CH2CH2I* + O* → CH2ICH* + OH* step on the (110) surface of Mo; optB88-vdW//rev-vdW-DF2 (remark: the same calculation in rev-vdW-DF2 missed its lab check; only an estimate, as no saddle converged; a reactant or product has no intact minimum); activation energy relative to the separately adsorbed reactants: 0.58 eV
the reaction CH3C(O)CHC(CH2)O* + O* → CH2C(O)CHC(CH2)O* + OH* on Rh(111); RPBE//rev-vdW-DF2 (remark: the barrier may be too low, as DFT didn't follow the whole path); activation energy relative to the separately adsorbed reactants: 0.98 eV
cyclo[C(C(C)(CH3))CCC(CH2)CHCH](ads) + O(ads) → cyclo[C(C(C)(CH3))CCC(CH)CHCH](ads) + OH(ads) on Ru(0001); r2SCAN+rVV10//rev-vdW-DF2 (remark: the same calculation in rev-vdW-DF2 missed its lab check); activation energy relative to the separately adsorbed reactants: 1.83 eV
CH3OH* + F* → CH3O* + HF* step on the (211) surface of Ir; RPBE//rev-vdW-DF2 (remark: the saddle is mainly another motion than the bond's breaking); activation energy relative to the separately adsorbed reactants: 0.23 eV
the reaction CH3CH(CH3)NC(CH3)NC(CH3)CH3* + O* → CH3CH(CH3)NC(CH3)NC(CH2)CH3* + OH* on Cu(111); r2SCAN+rVV10//rev-vdW-DF2 (remark: the same calculation in rev-vdW-DF2 missed its lab check); activation energy relative to the separately adsorbed reactants: 0.22 eV
CH3N(C)CH2* + O* → CH3N(C)CH* + OH* step on the (110) surface of W; rev-vdW-DF2 (remark: this method missed its lab check); activation energy relative to the separately adsorbed reactants: 1.49 eV
reaction Al(CH3CH(CH2)CH3)3* + Ti(N(CH3)2)2Cl2* → Al(CH3CH(CH2)CH3)3Cl* + Ti(N(CH3)2)2Cl* on Al-terminated γ-TiAl(110); r2SCAN+rVV10//rev-vdW-DF2 (remark: the same calculation in rev-vdW-DF2 missed its lab check; the slab's lower magnetic state isn't used); activation energy relative to the separately adsorbed reactants: 0.77 eV
step Ta(CH3)Cl4* + H* → TaCl4* + CH4* on Al3Ta(110) with Al termination; rev-vdW-DF2 (remark: this method missed its lab check; a lower minimum lies just before the saddle); activation energy relative to the separately adsorbed reactants: 0.42 eV